Calculated properties

PET-OMat-S (machine-learned potential) predicts that AlB4P5 in R3m has a volume of 13.2 Å³ per atom.
HSE predicts that MgYScHfO6 in R3 has a volume of 12.1 Å³ per atom.
vdW-DF-cx predicts that AlAu3 in Pm-3m has a volume of 16.6 Å³ per atom.
GGA-PBEsol predicts that BeTe in F-43m has a volume of 22.1 Å³ per atom.